First-principles data

When LaAgZnAsP (P3m1) is calculated with r2SCAN meta-GGA (remark: without LO-TO splitting), the highest-frequency Γ mode without LO–TO splitting is 252 cm-1. We ran HSE06 hybrid DFT on NaLuTi2O6 (R3) (remark: without LO-TO splitting) and found that its highest-frequency Γ mode without LO–TO splitting is 764 cm-1. When LaIO4 (Pc) is calculated with r2SCAN+D4 (remark: without LO-TO splitting), the highest-frequency Γ mode without LO–TO splitting is 812 cm-1. We ran r2SCAN meta-GGA on K2MgBeF6 (Fm-3m) (remark: without LO-TO splitting) and found that its highest-frequency Γ mode without LO–TO splitting is 504 cm-1.